We ran rev-vdW-DF2 on monoclinic AgWP₂Se₆ (C2, No. 5) and found that its avg. NN distance at the W site (6 neighbors) is 2.555 angstrom.

When monoclinic W₂TiRuO₈ (P2/m, No. 10) is calculated with DFT (PBE), the avg. NN distance at the W site (6 neighbors) is 2.005 angstrom.

When monoclinic SnWS₂Se₂ (P2/m, No. 10) is calculated with rev-vdW-DF2, the avg. NN distance at the W site (6 neighbors) is 2.468 angstrom.

When monoclinic HfW₃O₈ (P2/m, No. 10) is calculated with DFT (PBEsol), the avg. NN distance at the W site (6 neighbors) is 2.028 angstrom.